First-principles data

r2SCAN+SOC gives p-type conduction in Sr7H12Br2 [P-6, hexagonal] an absolute Seebeck coefficient S(T = 600 K) at doping level N = 1e+18 cm⁻³ of 757 uV/K, an absolute Seebeck coefficient S(T = 600 K) at doping level N = 1e+19 cm⁻³ of 559 uV/K, an absolute Seebeck coefficient S(T = 600 K) at doping level N = 1e+20 cm⁻³ of 361 uV/K and an absolute Seebeck coefficient S(T = 600 K) at doping level N = 1e+21 cm⁻³ of 169 uV/K.